Calculated properties

PET-OMat-S (machine-learned potential) run on orthorhombic CdZnS2 (Pmc21, No. 26) finished: average volume per atom = 23.0 Å^3/atom
DFT (r2SCAN) run on orthorhombic CaPb2F6 (Immm, No. 71) finished: average volume per atom = 16.0 Å^3/atom